| Compound | Case | Method | Remark | Migration barrier at +2% biaxial strain in the (001) plane [eV] |
|---|---|---|---|---|
| bromellite (BeO) | indium diffusing interstitially, path: the lowest for long-range travel, charge +1 | r²SCAN | a rival form or path lies close; it may have changed its form; not checked against measurements | 2.263 |